{"compound": "Mo3WTe7S", "space_group": "No. 6", "method": "LDA", "remark": "doubtful: it includes the strain energy of another functional's geometry", "energy of mixing from WMo3Te8 and WMo3S8 in the Pm structure [meV/atom]": 30.22}